- LaNiIrO6 (space group P312), Ni 2p3/2 core level: HSE06 binding energy EB (E_VBM = 0) 851.80 eV
- La2ZnTi2O8 (space group P-4m2): r2SCAN La-projected mean phonon frequency 143 1/cm, Zn-projected mean phonon frequency 157 1/cm, Ti-projected mean phonon frequency 349 1/cm, O-projected mean phonon frequency 399 1/cm
- Sr3YIrO6 (space group R-3c, rhombohedral): r2SCAN rms displacement of Ir along one axis at 0 K 2.6 pm, rms displacement of Ir along one axis at room temperature 5.6 pm
- epsilon-Ag2V4O11: HSE06 + spin-orbit coupling Seebeck coefficient along the maximum-conductivity direction at zero doping and T = 900 K -687 uV/K, S (undoped, second-best conducting axis, 900 K) 970 uV/K, intrinsic S at T = 900 K along the principal axis with the smallest σ -762 uV/K